B4 ZnO, beryllium dopant on a zinc site (BeZn), neutral, 1e20 defects/cm³
functional: HSE06 (partly with r2SCAN force constants) + T-matrix and Boltzmann transport
remark: the same calculation in r2SCAN missed its lab check
mean defect scattering rate of 1.5 THz phonons: 1.5 ns⁻¹
mean defect scattering rate of 2 THz phonons: 4.0 ns⁻¹
mean defect scattering rate of 3 THz phonons: 20 ns⁻¹
mean defect scattering rate of 4 THz phonons: 40 ns⁻¹

intermediate in the aqueous cleavage of the Si-O bond of SiH2(OSiH3)-OSiH3 (a cluster model of hydrogen silsesquioxane) by F⁻, 3 further explicit waters, etchant at 1 mol/L, associative path; at this point: adduct
functional: B3LYP-D4/C-PCM
length of the Si–O bond to the leaving group: 1.806 Å
internuclear separation R(Si–F) of the new bond: 1.793 Å
angle between the newly bound group and the leaving group at the reaction center: 177 °

a-Si4O5N2, one Ne atom, at one cell's bottleneck, in a ring of 7 Si, 2 N and 5 O atoms, centred 2.11 Å from the nearest atom of the undisturbed glass, closest contact Ne to N 2.31 Å
functional: transition-state theory on r2SCAN+rVV10
remark: not checked against measurements; a learned potential made the glass; the barrier is only a lower bound for its path; the top is approximate, as no saddle converged; uncertain by an order of magnitude or more; a real film may be far more permeable
log10 permeability coefficient (mol m⁻¹ s⁻¹ Pa⁻¹) for that cell at 25 °C, dilute gas: -30.4
log10 permeability coefficient (mol m⁻¹ s⁻¹ Pa⁻¹) for that cell at 200 °C, dilute gas: -24.3
log10 permeability coefficient (mol m⁻¹ s⁻¹ Pa⁻¹) for that cell at 400 °C, dilute gas: -21.2
log10 permeability coefficient (mol m⁻¹ s⁻¹ Pa⁻¹) for that cell at 900 °C, dilute gas: -18.0

homogeneous gas reaction WOCl4 + SiH2 → WO(SiH2Cl)Cl3 (bond insertion)
functional: collision theory for hard spheres 5 Å across
remark: not checked against measurements; no saddle was found, and the real rate may be far lower; may be far slower at low pressure
log10 of an upper bound on the high-pressure-limit rate coefficient in cm³ molecule⁻¹ s⁻¹ at 100 °C: -9.4
log10 of an upper bound on the high-pressure-limit rate coefficient in cm³ molecule⁻¹ s⁻¹ at 200 °C: -9.3
log10 of an upper bound on the high-pressure-limit rate coefficient in cm³ molecule⁻¹ s⁻¹ at 300 °C: -9.3
log10 of an upper bound on the high-pressure-limit rate coefficient in cm³ molecule⁻¹ s⁻¹ at 400 °C: -9.2

a-Si3N4 with 4.3 NH2/nm² and 4.3 NH/nm², reaction N-H* + MoO2Cl2 → N-MoO2Cl* + HCl at a full inhibitor layer of HCOOH (bound by HCOOH + NH2* → CHO2* + NH3; 4.3 per nm²), 1.16 nm² cell
functional: r2SCAN+rVV10
remark: not checked against measurements; an unconfirmed saddle; its edge-sharing tetrahedra may be unusually reactive; one patch of a glass that a learned potential made; the slab has a lower form
ETS relative to the separated reactants: 0.15 eV
surface reaction barrier starting from the adsorbed state: 1.13 eV

Zn in place of one Mo atom 2.1 Å below the Mo(110) surface
functional: BEEF-vdW on rescaled rev-vdW-DF2 geometries
remark: the same calculation in rev-vdW-DF2 missed its lab check on pure metals
Zn-for-Mo substitution energy vs. solid zinc and molybdenum: 0.65 eV
impurity segregation energy, E(this site) − E(same site type 4.4 Å deep): 0.13 eV

amorphous phase of In-Ga-Zn-O with 1:3:6 cation stoichiometry, Zn atom (bonded to 4 O at 1.91 to 2.02 Å), defect-free, quenched sample 2
functional: r2SCAN with semicore states
remark: such values missed their lab check; a learned potential made the glass
⁶⁷Zn NQCC (C_Q): -20.4 MHz

substitutional fluorine impurity (F_O) in an amorphous oxide of In and Zn in the atomic ratio 1:1, at an O site originally bonded to Zn at 1.97 Å, Zn at 1.98 Å, Zn at 2.02 Å, In at 2.21 Å, Fermi level at the conduction band minimum, against ½F2 and ½O2
functional: HISS
remark: a learned potential made the glass; not checked against measurements; one site in one model
defect formation energy, q = +1: -1.29 eV